| Formula | Space group | System | Theory | Remark | Result |
|---|---|---|---|---|---|
| Si(100)-(2×1):H with H–Si–Si–H dimers | - | O atom (in CH3O; bonded to C, and to Si of the surface) of reacted HCHO (turned into CH3O (with H from the slab, on Si)), adsorbate coverage of 0.85 per nm² | r²SCAN ΔSCF on r²SCAN+rVV10 geometries | not checked against measurements; other products may be lower | EB(O 1s) − EB(O 1s, O bonded to C in HCHO gas) -3.05 eV; initial-state contribution to the oxygen 1s chemical shift from oxygen bonded to carbon in HCHO vapour -0.19 eV; electronic relaxation part of the oxygen 1s XPS shift, referenced to O attached to C in HCHO vapour -2.86 eV |
| Cl + Ni system (two neutral atoms in free space) | - | lowest-energy electronic state found | scalar-relativistic r²SCAN | - | E_HOMO at R = 1.1 Å -5.89 eV; E_HOMO at R = 1.2 Å -5.56 eV; E_HOMO at R = 1.3 Å -5.35 eV; E_HOMO at R = 1.4 Å -5.21 eV; E_HOMO at R = 1.5 Å -5.14 eV; E_HOMO at R = 1.6 Å -5.12 eV |
| gaseous Rh(NMe2)2 | - | name: bis(dimethylamido)rhodium | binary-encounter-Bethe (BEB) theory on Hartree-Fock orbitals with an ωB97M-V threshold | not checked against measurements; its ionization threshold is unsure; Hartree-Fock's electronic state may differ from DFT's | total EI cross section (8 eV) 0.141 Å²; total EI cross section (10 eV) 0.545 Å²; total EI cross section (12 eV) 1.34 Å²; total EI cross section (15 eV) 3.22 Å²; total EI cross section (20 eV) 7.52 Å²; total EI cross section (30 eV) 14.0 Å² |
| reaction Ru(Me-amd)* → Ru(CH3NC(CH3)NCH2)* + H* on Ru/Si-terminated CsCl-type RuSi(110) | - | Me-amd: N,N'-dimethylacetamidinate | harmonic transition-state theory on RPBE//rev-vdW-DF2 | - | log10 of the forward rate constant in s⁻¹ at 200 °C 1.7; log10 of the forward rate constant in s⁻¹ at 300 °C 3.6; log10 of the forward rate constant in s⁻¹ at 400 °C 4.9; log10 of the reverse rate constant in s⁻¹ at 300 °C, per site at unit coverages 8.5 |
| the reaction SiBr2N(CH3)2* → N(CH3)2* + SiBr2* on Si-terminated TaSi2(10-12) | - | - | optB88-vdW//rev-vdW-DF2 | the same calculation in rev-vdW-DF2 missed its lab check | activation energy (Ea) relative to the adsorbed reactant state 0.77 eV |
| β-silicon nitride | - | O in an interstitial position (O_i), charge +1, spin 1/2, about C1 symmetry, nucleus: N with 1 O at 1.30 Å and 2 Si at 1.80 Å, with the most spin | HSE06 | - | principal component of A(¹⁴N) with the smallest absolute value -3.91 MHz; ¹⁴N A-tensor eigenvalue of intermediate magnitude -5.10 MHz; A(¹⁴N) principal value (largest in magnitude) 94.4 MHz; core spin-polarisation contribution to the ¹⁴N Fermi contact term -32.6 MHz |
| H + Cu system (two neutral atoms in free space) | - | lowest state found, impact parameter b = 0, vs. Ecm | scalar-relativistic Hartree-Fock | not checked against measurements | classical turning point at 1000 eV 0.1585 angstrom; classical turning point at 3000 eV 0.0796 angstrom |
| freestanding (111)-oriented nonpolar Pbcn HfO2 thin film with a thickness of 5 cation layers | - | 4.9 × 5.7 × 5.2 Å cell setting, -1.5% equibiaxial strain, adsorbate-free | PBEsol on r²SCAN+rVV10 geometries | not checked against measurements; the film left that phase as it relaxed, and what it became depends on the search | (E_slab − N·E_bulk)/(2A), with E_bulk at the same strain as the slab 1.033 J m⁻²; energy difference ΔE relative to the undeformed monoclinic (P21/c) bulk crystal 451.2 meV per cation; size of the vacuum-level shift from one face to the other 0.00 eV |
| Mg + Cl system (two neutral atoms in free space) | - | lowest-energy electronic solution found, interaction potential in units of the bare nucleus–nucleus Coulomb energy | scalar-relativistic r²SCAN | not checked against measurements | screening function φ(0.125 Å) 0.441; screening function φ(0.15 Å) 0.389; screening function φ(0.2 Å) 0.302; screening function φ(0.25 Å) 0.237; screening function φ(0.3 Å) 0.191; screening function φ(0.35 Å) 0.159 |
| Ni2Si | Pnma | slip by [100] on (001), between atomic planes 0.64 Å apart, axes b < a < c | r2SCAN | - | length of the slip vector, b 4.930 angstrom |
| the gas-phase dissociative electron attachment e⁻ + MoOF4 → MoF4 + O⁻ | - | - | PBE0-D3(BJ)//ωB97X-D3(BJ) | not checked against measurements | thermodynamic energy threshold E_thr at 0 K 4.26 eV |
| gaseous LaMe3 | - | name: trimethyllanthanum | binary-encounter-Bethe (BEB) theory on Hartree-Fock orbitals with an ωB97M-V threshold | not checked against measurements; Hartree-Fock's electronic state may differ from DFT's | rate coefficient for ionization by electron impact (Maxwell–Boltzmann distribution, k_BT_e = 2 eV) 1.3e-15 m³/s; rate coefficient for ionization by electron impact (Maxwell–Boltzmann distribution, k_BT_e = 3 eV) 7.5e-15 m³/s; rate coefficient for ionization by electron impact (Maxwell–Boltzmann distribution, k_BT_e = 5 eV) 3.6e-14 m³/s; rate coefficient for ionization by electron impact (Maxwell–Boltzmann distribution, k_BT_e = 10 eV) 1.5e-13 m³/s |
| reaction Co(Cp)* + O* → Co(cyclo[CCHCHCHCH])* + OH* on Co(0001) | - | - | harmonic transition-state theory on rev-vdW-DF2 | this method missed its lab check on barriers | log10 of the forward rate constant in s⁻¹ at 200 °C, per site at unit coverages -1.5; log10 of the forward rate constant in s⁻¹ at 300 °C, per site at unit coverages 1.0; log10 of the forward rate constant in s⁻¹ at 400 °C, per site at unit coverages 2.7; log10 of the reverse rate constant in s⁻¹ at 300 °C, per site at unit coverages 4.4 |
| ligand exchange between [MoO4]²⁻ and C2H4O3 in water (yielding [MoO3(C2H2O3)]²⁻ + H2O) | - | ligand, in any protonation state: glycolate | ωB97M-V/SMD//B3LYP-D4 with no outer waters | not checked against measurements, and ωB97M-V/SMD's mean absolute error on binding constants is 8.1 log units | log K at 25 °C 6.0; standard reaction Gibbs energy at 25 °C -34.1 kJ mol⁻¹ |
| m-HfO2(-111), clean surface | - | reaction Hf(hfac)4* + 4 H* (on O) → Hf vacancy holding 4 H + Hf(hfac)4(g) at a top Hf atom (originally bonded to 6 O), cell area 1.31 nm² | HSE06-D3(BJ)//r²SCAN+rVV10 | not checked against measurements; a state may be metastable; crowded by its periodic images | energy required for desorption of the etch product 3.09 eV |
| aqueous Si-O scission with F⁻ as the etching species (SiF3-OSiH3 cluster for SiO2) | - | 3 additional explicit H₂O, etchant at 1 mol L⁻¹, associative reaction path | ωB97M-V/SMD//B3LYP-D4 | this method missed its lab check; no saddle was found, so a constrained structure stands in for it | Eel(TS1, Si-F formation) − Eel(separated reactants) -31.6 kJ mol⁻¹ |